First-principles data

When an In atom (bonded to 4 As at 2.62 Å; 8.1 Å into the In0.5Ga0.5As from the interface) in a stack of fully strained In$_{0.5}$Al$_{0.5}$As epilayer on In$_{0.5}$Ga$_{0.5}$As(001) is calculated with PBEsol ΔSCF on HSE06 geometries (remark: atoms' shifts narrowly missed their lab check; one small model of the interface; the alloy is an ordered stand-in), the In 3d core-level shift with respect to the mean binding energy in the In$_{0.5}$Ga$_{0.5}$As interior is 0.00 eV, the initial-state contribution to the In 3d core-level shift relative to the mean line inside the In$_{0.5}$Ga$_{0.5}$As is 0.00 eV and the core-hole screening contribution to the In 3d shift with respect to the average line in the interior of the In$_{0.5}$Ga$_{0.5}$As is 0.00 eV. When gaseous W(OH)3⁻ (triplet, anion of: trihydroxotungsten) is calculated with ωB97M-V//ωB97X-D3(BJ) (remark: the singlet is spin-contaminated, so the true gap is probably about twice this), the singlet–triplet electronic energy gap (E$_S$ − E$_T$) is 0.41 eV. When tetrakis(dimethylamido)hafnium adsorbed on a full inhibitor layer of butylphosphonic acid (bound by BuPO3H2 + OH* → PC4H10O3* + H2O; 4.7 per nm²) on amorphous Ta2O5 with 4.7 OH per nm² (1.27 nm² cell, gas at 10 Pa) is calculated with transition-state theory on ωB97M-V//r2SCAN+rVV10 (remark: not checked against measurements; one patch of a glass that a learned potential made; the slab has a lower form; with estimated vibrations), the log10 of the equilibrium fractional coverage by the intact molecule at 250 °C, ignoring reactions is -8.1. We ran B2GP-PLYP-D3(BJ)//ωB97X-D3(BJ) on the gas-phase dissociative ionization e⁻ + GeCl3(NHMe) → GeCl3 + NHMe⁺ (rearranged) + 2 e⁻ (remark: not checked against measurements) and found that its thermochemical threshold at 0 K is 9.31 eV. When an O atom (bonded to 2 Si at 1.64 to 1.66 Å and 1 In at 2.43 Å; 5.4 Å from the defect's centre; 3.0 Å into the amorphous SiO2 from the interface) at an O vacancy (charge 0; 1.3 Å into the amorphous InGaZnO4 from the interface) in a stack of all-amorphous SiO$_2$-on-InGaZnO$_4$ stack is calculated with HSE06 ΔSCF (remark: atoms' shifts narrowly missed their lab check; one small model of the interface; includes a wider rearrangement of the stack; includes this model's interface dipole), the O 1s XPS peak shift toward higher binding energy from the average position inside the amorphous InGaZnO$_4$ before the defect is introduced is 1.96 eV. We ran DFT-HSE06 on H_i in amorphous InGaZnO$_4$ with a low mass density of 5.24 g/cm³ (168-atom cell, configuration 3) (remark: a learned potential made the glass; not checked against measurements; the RPA puts such levels lower in energy) and found that its charge transition level ε(+1/-1) below the CBM using the lowest-energy site of each charge state (-1 state restricted to the hydride) is -0.68 eV and its E$_C$ − ε(+1/-1) with each charge state at its lowest-energy site is -0.22 eV. We ran DFT-r2SCAN on an O atom (bonded to 1 In, 1 Ga and 2 Zn; 2.78 Å from the defect) at an O vacancy (charge 0; the missing O was bonded to 1 In, 1 Ga and 1 Zn; nearest metals In at 1.1 Å, Zn at 1.8 Å, Ga at 2.9 Å, Zn at 3.1 Å and Zn at 3.3 Å) in amorphous InGaZnO_x (In/Ga/Zn molar ratio 1/1/4) (remark: such values missed their lab check; a learned potential made the glass) and found that its ¹⁷O C_Q is -2.18 MHz and its quadrupole asymmetry parameter η is 0.56. We ran DFT (LDA) on wurtzite-type AlN with indium substituted on 33.3% of the cation sites ((0001) film, +2% biaxial strain, one Al$_{32}$In$_{16}$N$_{48}$ SQS, single-domain) (remark: the same calculation in r2SCAN+rVV10 missed its lab check) and found that its d$_{33}$,eff of a clamped film along the film normal is 6.02 pm/V. When the reaction Ta((CH3)3CNH)(NH3)* → Ta((CH3)3CN)(NH3)* + H* on N-terminated ε-TaN(10-11) is calculated with rev-vdW-DF2 (remark: this method missed its lab check; the barrier may be too low, as DFT didn't follow the whole path), the activation energy (E$_a$) relative to the adsorbed reactant state is 0.75 eV. When P63mc ZnO containing 2.6×10²¹ cm⁻³ of In_Zn substitutional defects (6.25% of Zn sites) (periodically doped with neutral impurities, r2SCAN cell parameters from before doping, excluding SOC) is calculated with DFT-r2SCAN (remark: the same calculation in HSE06 missed its lab check), the conduction-electron optical mass m$_{opt}$ is 0.608 mₑ and the unscreened Drude plasma energy is 2.45 eV. We ran r2SCAN+rVV10 on the band of the rock of NH2 bonded to Al and N (mixed with the twist of NH2 bonded to Al and N; one mode per cell) at the reacting site after the step N2H4(g) → N2H3* + H* (at two bonded surface atoms (bare Al and bare N)) on clean AlN(10-10) (in-plane cell area of 1.2 nm²) (remark: the product may have lower forms) and found that its harmonic frequency is 751 cm^-1 and its harmonic wavenumber ν̃ of the deuterated analogue (D instead of H) is 607 cm^-1. When ScPtP (#62) (relaxed using the r2SCAN functional, b the shortest axis and c the longest) is calculated with LAK + Boltzmann transport with a constant mean free path (remark: not checked against measurements; its Fermi surface is small, so slight doping could change this greatly), the Δρ$_⊥$/ρ$_0$ (orbital, averaged over three axes, Bλ = 100 T·nm) is 4.8 %, the Δρ$_⊥$/ρ$_0$ (orbital, averaged over three axes, Bλ = 1000 T·nm) is 210 %, the longitudinal orbital MR (three-axis average, field × mean free path = 100 T nm) is 1.5 % and the longitudinal orbital MR (three-axis average, field × mean free path = 1000 T nm) is 34 %. When gaseous NbCl (name: niobium monochloride) is calculated with ωB97M-V//ωB97X-D3(BJ) (remark: a ground state's spin is unsure), the energy change of the anion on relaxation from the neutral geometry is -0.05 eV. We ran transition-state theory on r2SCAN+rVV10 on the etch step CH2F2(g) → CH2F (on 1 O) + F (on 1 Al) (CH2F2 breaking its C-F bond) on clean alpha-Al$_2$O$_3$ (0001) (simulation cell of 1.37 nm²) (remark: not checked against measurements) and found that its log10 of the elementary-step rate per free surface site in s⁻¹ from the gas at p = 1 Torr and T = 250 °C is 2.5, its log10 of the elementary-step rate per free surface site in s⁻¹ from the gas at p = 1 Torr and T = 600 °C is 2.1, its log10 of the rate constant in s⁻¹ for reaction from the adsorbed state at 25 °C is -0.4, its log10 of the rate constant in s⁻¹ for reaction from the adsorbed state at 250 °C is 4.9 and its log10 of the rate constant in s⁻¹ for reaction from the adsorbed state at 600 °C is 7.8. When the gas-phase dissociation Ga(tBu)2⁺ → Ga(tBu)⁺ + tBu is calculated with ωB97M-V//ωB97X-D3(BJ) (remark: not checked against measurements), the fragmentation energy at 0 K is 2.19 eV. We ran r2SCAN-D4//PBE0-D3(BJ) on the gas-phase reaction Co(CF3)(CO)4 → Co(CF3)(CO)3 + CO (remark: this method missed its lab check; a ground state's spin is unsure) and found that its BDE at 298 K is 161.3 kJ/mol.